OH-covered β-Ga2O3(010) (terminal hydroxyl density 5.8 nm⁻², bridging hydroxyl density 5.8 nm⁻²), C atom (bonded to 3 H and O) of intact adsorbed MeOH, adsorbate coverage of 0.73 per nm² | r2SCAN+rVV10 | C–H bond length 1.09 Å | C–O bond length 1.44 Å | height h above the top non-H atom of the adsorbate-free slab 0.8 Å
bare (111) slab of bixbyite-phase In2O3, C atom (bonded to 3 H and C; 1.5 Å above the adsorbate-free surface's top heavy atom) of intact adsorbed Hf(NEtMe)4, adsorbate coverage of 0.56 per nm² | r2SCAN+rVV10 | C–H bond length 1.09 Å | length of the C–C bond 1.52 Å
clean Ge(100)-p(2×2) with buckled dimers, C atom (bonded to H and 2 C) of intact adsorbed pyrrole, adsorbate coverage of 0.78 per nm² | r2SCAN+rVV10 | C–H bond length 1.08 Å | minimum bond distance r_min(C–C) 1.36 Å | longest C–C bond 1.44 Å | height h above the top non-H atom of the adsorbate-free slab 2.2 Å
pristine Al(111), C atom (bonded to 3 H and N; one of 4 alike) of intact adsorbed SiMe2(NMe2)2, adsorbate coverage of 0.91 per nm² | r2SCAN+rVV10 | C–H bond length 1.09 Å | C–N bond length 1.49 Å | height h above the top non-H atom of the adsorbate-free slab 3.3 Å
bare anatase TiO2(101), C atom (bonded to 3 H and N; one of 2 alike) of intact adsorbed HNMe2, coverage 0.86 per nm² | r2SCAN+rVV10 | C–H bond length 1.09 Å | C–N bond length 1.47 Å | height h above the top non-H atom of the adsorbate-free slab 2.2 Å
bare, unpassivated (001) surface of the C54 polymorph of TiSi2, C atom (bonded to 3 H and C; one of 4 alike) of intact adsorbed Hf(NEtMe)4, adsorbate coverage of 0.64 per nm² | r2SCAN+rVV10 (remark: the thin slab distorts; the surface is metastable, as it has a lower form) | C–H bond length 1.09 Å | length of the C–C bond 1.53 Å | height h above the top non-H atom of the adsorbate-free slab 3.8 Å